## InGaZnO4 (space group R3m) doped with 1.4×10²¹ cm⁻³ Te on 11.1% of the In sites, crystal with Ga and Zn in separate layers, periodic array of neutral dopants, at the undoped r2SCAN lattice, a competing form, site symmetry m
r²SCAN results
remark: not checked against measurements
energy relative to the preferred form with site symmetry m: 0.02 eV
average Te nearest-neighbor distance: 2.183 Å
length of the shortest bond to tellurium: 2.061 Å
longest bond length around Te: 2.322 Å
displacement of the Te atom from its ideal lattice site: 0.12 Å

## 2H-MoTe2 (P63/mmc) containing 1.6×10²¹ cm⁻³ substitutional Br_Te defects (6.25% of Te sites), bulk layered crystal, periodic array of neutral dopants, at the undoped r2SCAN+rVV10 lattice, a competing form, site symmetry 3m
r²SCAN+rVV10 results
remark: not checked against measurements
energy relative to the preferred form with site symmetry m: 0.06 eV
average Br nearest-neighbor distance: 2.656 Å
displacement of the Br atom from its ideal lattice site: 0.11 Å

## InGaZnO4 (space group R3m) doped with 1.4×10²¹ cm⁻³ B on 11.1% of the Zn sites, crystal with Ga and Zn in separate layers, periodic array of neutral dopants, at the undoped r2SCAN lattice, a competing form, site symmetry 1
r²SCAN results
remark: not checked against measurements
energy relative to the preferred form with site symmetry m: 0.02 eV
average B nearest-neighbor distance: 1.730 Å
length of the shortest bond to boron: 1.405 Å
longest bond length around B: 2.675 Å
displacement of the B atom from its ideal lattice site: 0.61 Å